Computed values

PET-MAD-S 1.6 (machine-learned potential) run on CsScBr2Cl (P4/mmm) (remark: doubtful: the cell and its end members may not have kept one structure) finished: E_mix (ref. CsScBr₃ and CsScCl₃, both Pm-3m) = 5.621 meV atom⁻¹